{"formula": "cristobalite-type BAsO₄", "xc": "HSE06", "calculated least direct gap [eV]": 7.30}
{"formula": "K8As2Te", "sg": "R-3m", "case": "temperature: 600, bands: hse06, carriers: electrons, doping: 19", "xc": "AMSET without the carriers' screening of phonons (r2SCAN's bands fitted to HSE06's, with spin-orbit coupling)", "Seebeck coefficient with 10¹⁹ electrons per cm³ at 600 K by AMSET [μV/K]": -210, "peak power factor with electrons at 600 K by AMSET [μW/(cm K²)]": 2.1, "peak power factor with electrons at 600 K by AMSET along the best axis [μW/(cm K²)]": 2.1, "ratio of the best axis's peak power factor with electrons at 600 K by AMSET to the worst axis's at that doping": 1.1, "peak figure of merit with electrons at 600 K for an assumed lattice": 0.11}
{"formula": "Ca₃Ga₃Al", "sg": "Imm2, orthorhombic", "xc": "r2SCAN", "energy of formation [eV/atom]": -0.49}
{"formula": "ScAl₃N₄", "sg": "Cm, monoclinic", "xc": "HSE06", "net moment [μB/atom]": 0.00}